Calculated properties

H interstitial in amorphous In-Sn-Zn-O (In:Sn:Zn = 4:1:1), number of atoms: 150, sample index: 3 by DD-PBE0 + transition-state theory with r²SCAN prefactors (remark: a learned potential made the glass; the activation energy is too high, to judge by measurements on In-Ga-Zn oxides) -> base-10 logarithm of the defect diffusivity in cm²/s at 100 °C in the +1 charge state -17.5, base-10 logarithm of the defect diffusivity in cm²/s at 200 °C in the +1 charge state -13.9, base-10 logarithm of the defect diffusivity in cm²/s at 300 °C in the +1 charge state -11.7, base-10 logarithm of the defect diffusivity in cm²/s at 400 °C in the +1 charge state -10.1
hydrogen interstitial (H_i) in amorphous In-Zn oxide with In:Zn = 2:1, number of atoms: 168, sample index: 5 by HSE06 + transition-state theory with r²SCAN prefactors (remark: a learned potential made the glass; the activation energy is too high, to judge by measurements) -> base-10 logarithm of the defect diffusivity in cm²/s at 100 °C in the +1 charge state -18.8, base-10 logarithm of the defect diffusivity in cm²/s at 200 °C in the +1 charge state -15.0, base-10 logarithm of the defect diffusivity in cm²/s at 300 °C in the +1 charge state -12.6, base-10 logarithm of the defect diffusivity in cm²/s at 400 °C in the +1 charge state -10.8